{"formula": "orthorhombic copper germanium selenide(100) surface", "sg": "Imm2", "case": "4.0 Å thin film", "xc": "PBE+D3(BJ)", "ionization energy [eV]": 4.70}